Crystal  Case  Method  Remark  (0/-1) level's depth below the conduction band minimum [eV]
single O2 molecule in an interstitial position in amorphous InGaZnO4  site bordering a void, molecular O2 with S = 1 for q = 0, O–In bond length 2.62 Å, other O without metal bonds  HSE06  a learned potential made the glass; not checked against measurements, and a related check on crystals missed; one site in one model  0.64